DFT results

SiO<sub>2</sub> (amorphous, dried, strained exposed Si, 1.4 free OH/nm²), PCl3 adsorbed, A = 1.45 nm² per cell / optB88-vdW//r²SCAN+rVV10 (remark: not checked against measurements; one patch of a glass that a learned potential made; the slab has a lower form) / molecular adsorption energy (negative if bound) -0.76 eV